| crystal | case | theory | remark | log k (base 10, k in s⁻¹) for the surface reaction from the adsorbed state at 250 °C |
|---|---|---|---|---|
| amorphous Si3N4 with surface densities of 4.3 NH2 and 4.3 NH per nm² | reaction [C2H3O2]* + TiCl4 → Cl* + [C2H3O2]TiCl3 at a full inhibitor layer of acetic acid (bound by AcOH + NH2* → C2H3O2* + NH3; 4.3 per nm²), less one molecule per cell,, 1.16 nm² slab cell, gas phase at 10 Pa | transition-state theory on optB88-vdW//r2SCAN+rVV10 | not checked against measurements; its edge-sharing tetrahedra may be unusually reactive; one patch of a glass that a learned potential made; the slab has a lower form; with estimated vibrations | -7.5 |
| methylated a-SiO2 (SiOCH model) with 2.8 Si-CH3 and 1.4 OH per nm² | reaction RuCpEt(CO)2 → Ru(C5H5)Et(CO)* + CO (RuCpEt(CO)2 = dicarbonyl(cyclopentadienyl)(ethyl)ruthenium), 1.45 nm² slab cell, gas phase at 10 Pa | transition-state theory on HSE06-D3(BJ)//r2SCAN+rVV10 | r2SCAN+rVV10 missed its lab check on sticking probabilities; one patch of a glass that a learned potential made; the slab may have a lower form; with estimated vibrations | -8.1 |